## bare TiN(100) surface, reaction [C6H6N]* + Ru(PhEt)(Et-chd) → [C6H6N]Ru(PhEt)* + Et-chd (Ru(PhEt)(Et-chd) = (1-ethyl-1,4-cyclohexadiene)(ethylbenzene)ruthenium) at a full inhibitor layer of aniline (bound by aniline → C6H6N* + ½ H2; 4.5 per nm²), 1.78 nm² cell, gas at 10 Pa
transition-state theory on optB88-vdW//r2SCAN+rVV10 results
remark: not checked against measurements; from a constrained structure, not a true saddle; its electronic state is in doubt; the final products' energy is unknown; with estimated vibrations
log10 of the net rate per site in s⁻¹, ignoring competing reactions (150 °C): -68.2
log10 of the net rate per site in s⁻¹, ignoring competing reactions (250 °C): -55.4
log10 of the net rate per site in s⁻¹, ignoring competing reactions (350 °C): -46.7